orthorhombic CuRb2ICl3 (Aea2, orthorhombic)
functional: r2SCAN+rVV10 shifted to the HSE06 gap
refractive index na at 589 nm: 2.00
refractive index nb at 589 nm: 2.00
refractive index along the c axis at 589 nm: 2.05